* Sr2ZrTiO6 in Fm-3m, no. 225: DFT-r2SCAN maximum phonon frequency at Γ (simulation cell) 852.8 1/cm
* L12-ordered Fe3Pt: DFT-PBEsol DOS within ~0.4 eV of EF 1.239 states/eV per atom, spin polarisation near the Fermi level -29.04 %, max. atomic spin moment ms 2.604 Bohr magnetons [experimental value: ordered moment 2.7 μB (Cu3Au type, for Fe, 4.2 K, atomically ordered)]